{"formula": "Cl_O in low-density a-InGaZnO4 (5.53 g/cm³)", "case": "n-type limit (EF at the CBM), chemical potentials set by ½Cl2 and ½O2, original first shell of the O site: Ga at 1.87 Å, In at 2.11, 2.24 and 2.42 Å", "xc": "DD-PBE0", "remark": "a learned potential made the glass; not checked against measurements; one site in one model; includes a lasting rearrangement of the glass", "energy of formation for charge state +1 [eV]": 3.00}